crystal  symmetry  system  functional  remark  result
tetragonal MgGa₂Al₂  I4/mmm  -  hybrid DFT (HSE06)  -  density of states N(E) averaged over approximately EF ± 0.2 eV 0.251 states/eV per atom
tetragonal Ta₃Nb₂Au  P4/mmm  (101)-oriented surface, 12.6 Å film  r2SCAN-L  -  density of states N(E) averaged over approximately EF ± 0.2 eV 0.976 states/eV per atom
trigonal Sr₂PtIn₆  P-3m1  (10-10)-oriented surface, 11.2 Å film  SCAN+rVV10  doubtful  density of states N(E) averaged over approximately EF ± 0.2 eV 0.407 states/eV per atom
hexagonal U₂Co₃Si  P6₃/mmc  (10-10)-oriented surface, 13.1 Å film  DFT (LDA)  -  density of states N(E) averaged over approximately EF ± 0.2 eV 1.732 states/eV per atom; spin polarisation in the vicinity of the Fermi level 9.33 %; max. atomic spin moment ms 1.113 Bohr magnetons
Rb  -  (001) film, about 11 Å thick  DFT (LDA)  doubtful  density of states N(E) averaged over approximately EF ± 0.2 eV 1.166 states/eV per atom
Pt4CuSn  C2/m  (010) surface, 9.4 Å film  DFT (LDA)  -  density of states N(E) averaged over approximately EF ± 0.2 eV 0.672 states/eV per atom
cubic ZrAu₂Ga  Fm-3m  (110)-oriented surface, 11.6 Å film  DFT-PBEsol  -  density of states N(E) averaged over approximately EF ± 0.2 eV 0.528 states/eV per atom
Sr2Ni2As2N  C2/m  -  DFT (r2SCAN)  -  density of states N(E) averaged over approximately EF ± 0.2 eV 0.575 states/eV per atom